First-principles data

Task: estimate the r²SCAN result for rhombohedral Zr₄CN₃ (R3̄m, no. 166) (at 9 GPa).
Answer: lattice constant a 3.231 Å, lattice constant c 31.63 Å, density 7.295 g/cm³, mean distance to the nearest neighbour 2.275 Å, shortest distance from C to its first shell of neighbours 2.281 Å and longest distance from C to its first shell of neighbours 2.281 Å

Task: estimate the GGA-PBEsol result for rhombohedral MgZnS₂ (R3m, no. 160) (remark: without LO-TO splitting).
Answer: top optical phonon 362 cm-1

Task: estimate the GGA-PBEsol result for trigonal Zr₂SSeTe₂ (P3m1, no. 156) (on the lattice of Mo2SSeTe2).
Answer: density of states within about 0.2 eV of the Fermi level 0.821 states/eV per atom

Task: estimate the r²SCAN result for Si5Ge3Sn2 (R3m) (at 4 GPa) (remark: without LO-TO splitting).
Answer: top optical phonon 501 cm-1

Task: estimate the PET-OMat-S (machine-learned potential) result for In5As2Sb3 (Imm2) (-1.5% biaxial strain in the (001) plane) (remark: without LO-TO splitting).
Answer: top optical phonon 201 cm-1

Task: estimate the HSE06+BSE result for La3YO6 (P3m1) (remark: doubtful).
Answer: binding energy of the lowest direct exciton 0.588 eV and refractive index at 589 nm with excitons 2.165

Task: estimate the SevenNet-l3i5 (machine-learned potential) result for tetragonal Au₂CdSnSe₄ (I4̄2m, no. 121).
Answer: lowest optical phonon at the zone centre (negative if imaginary) -33.86 cm⁻¹

Q: What does HSE give for Ag4BrCl3 (Amm2)?
A: The computed smallest direct gap is 2.407 eV.

Task: estimate the r²SCAN result for Rb3K3TeS2Se3 (R3) (+0.75% uniaxial strain along [1-100]) (remark: without LO-TO splitting).
Answer: top optical phonon 360 cm-1

Q: What does GGA-PBEsol give for orthorhombic CaSiO₃ (P2₁2₁2₁, no. 19)?
A: The lowest optical phonon at the zone centre (negative if imaginary) is 66.60 cm⁻¹, the mean electronic relative permittivity is 2.893 and the long-wavelength refractive index (mean over directions) is 1.701.
Measurements on CaSiO3 (phase not stated) find a refractive index of 1.63 (powder).

Task: estimate the r²SCAN result for tetragonal ScSi₂TaO₈ (I4̄m2, no. 119).
Answer: hole mass (harmonic mean over directions) 2.466 m_e

Q: What does r²SCAN give for orthorhombic CuIrNi₂Al₄ (Pmm2, no. 25)?
A: The phonon-limited resistivity at 300 K is 12.2 μΩ cm.

Q: What does MEAM (force field) give for dhcp Pd (P6₃/mmc, no. 194) (+1.6% uniaxial strain along [11-20])?
A: The energy relative to the unstrained cell is 1.630 meV/atom and the uniaxial stress, positive in tension is 2.123 GPa.

Task: estimate the HSE result for tetragonal Be₂SnGeP₄ (I4̄, no. 82).
Answer: computed smallest direct gap 1.830 eV

Task: estimate the optB86b-vdW result for rhombohedral MgZnPt₂O₆ (R3, no. 146).
Answer: hole mass (harmonic mean over directions) 1.897 m_e

Q: What does MACE-MPA-0 (machine-learned potential) give for TaSi2C3 (P3m1) (remark: without LO-TO splitting)?
A: The top optical phonon is 724 cm-1.

Q: What does DSH give for tetragonal LaInOSe₂ (P4/nmm, no. 129)?
A: The computed smallest direct gap is 1.851 eV.

Task: estimate the OFR2 result for hexagonal Ag₃In₂Ge (P6/mmm, no. 191).
Answer: energy of formation 0.15 eV/atom

Q: What does GGA-PBEsol give for tetragonal CsRbAu₂H₆ (I4̄m2, no. 119)?
A: The energy of formation is -0.22 eV/atom.

Task: estimate the GGA-PBEsol result for rhombohedral Cd₅SSeTe₃ (R3m, no. 160).
Answer: lowest optical phonon at the zone centre (negative if imaginary) 20.66 cm⁻¹

Task: estimate the HSE result for cubic MnCu₄In (F4̄3m, no. 216).
Answer: volume 14.4 Å³/atom

Q: What does r²SCAN give for Mg3CdS4 (P-43m)?
A: The lattice constant a is 5.708 Å, the density is 2.800 g/cm³, the mean distance to the nearest neighbour is 2.461 Å, the shortest distance from Mg to its first shell of neighbours is 2.449 Å and the longest distance from Mg to its first shell of neighbours is 2.449 Å.

Task: estimate the PET-MAD-S 1.6 (machine-learned potential) result for tetragonal Nb₄MoAl (P4/mmm, no. 123).
Answer: shear modulus (Hill average) 44.04 GPa, Young's modulus (Hill average) 120.2 GPa, elastic constant C11 195.7 GPa, elastic constant C12 125.0 GPa, elastic constant C13 118.9 GPa and elastic constant C33 212.2 GPa

Q: What does r²SCAN give for Cu2ZnSnS3Se (P1) (+2% uniaxial strain along [010])?
A: The lattice constant a is 5.439 Å, the lattice constant b is 5.595 Å, the lattice constant c is 6.691 Å, the density is 4.878 g/cm³, the mean distance to the nearest neighbour is 2.339 Å and the shortest distance from Sn to its first shell of neighbours is 2.449 Å.

Q: What does r2SCAN0 give for A-La₂O₃ (+1.5% uniaxial strain along [1-100], other dimensions held)?
A: The computed smallest direct gap is 6.495 eV, the energy relative to the unstrained cell is 2.169 meV/atom and the uniaxial stress, positive in tension is 3.228 GPa.
When La2O3 (C-form, Ia-3) is measured, the optical gap is 5.6 eV (film, onset of strong absorption, UV absorption edge).

Task: estimate the DFT-LDA result for 1T-TiSe2 (P-3m1) (+3% shear strain between [1-100] and [0001]).
Answer: density of states within about 0.2 eV of the Fermi level 0.342 states/eV per atom and mean Fermi velocity 3.646 10⁵ m/s

Task: estimate the r²SCAN result for rhombohedral Nb₂W₅ (R3̄m, no. 166).
Answer: volume 16.4 Å³/atom

Task: estimate the PET-OMat-S (machine-learned potential) result for NaLiZnO2 (P3m1).
Answer: mean lattice thermal conductivity at 300 K 4.853 W/(m K), lattice thermal conductivity across the c axis at 300 K 5.663 W/(m K), lattice thermal conductivity along the c axis at 300 K 3.232 W/(m K) and mean lattice thermal conductivity at 300 K with a single isotope of each element 4.920 W/(m K)

Q: What does PBEsol+DMFT give for monoclinic ZrTi₂S₅Se (Cm, no. 8) (on the lattice of ZrSn2S5Se)?
A: The largest lasting moment of a d shell in the paramagnet is 0.042 μB and the largest instantaneous moment of a d shell is 1.416 μB.

Q: What does HSE give for rhombohedral Mn₃ZnS₂Te₂ (R3m, no. 160) (remark: not the ground state)?
A: The computed band gap is 1.09 eV.

Q: What does GGA-PBEsol give for monoclinic Ba₂Li₃Al (Cm, no. 8)?
A: The volume is 30.9 Å³/atom.

Q: What does HSE06+D3(BJ) give for 3R-MoS₂ (R3m, no. 160) (+3% uniaxial strain along [11-20], other dimensions held)?
A: The computed smallest direct gap is 1.995 eV.